Calculated properties

optB88-vdW//PBE0-D3(BJ) predicts that the gas-phase reaction Al(iPr-amd)Cl2 → AlCl2 + iPr-amd (iPr-amd: N,N'-diisopropylacetamidinate) (remark: not checked against measurements) has a ΔH_rxn at 298 K of 490.7 kJ/mol.